formula & functional & remark & shortest distance to an W atom at the most stable adsorption site [Å] & perpendicular height over the clean surface's highest atom, in the most favorable site [Å] & QTAIM (Bader) charge at the minimum-energy site [e] & adatom spin moment magnitude (Hirshfeld) at the preferred adsorption site [Bohr magnetons] \\
\hline
isolated Rh adatom on W(110) with a 0.5 ML (2×1) overlayer of O occupying threefold hollow sites & r²SCAN+rVV10 & the adatom is metastable, as it's lower once it enters or rearranges the surface & 2.39 & 0.68 & -0.40 & 0.00 \\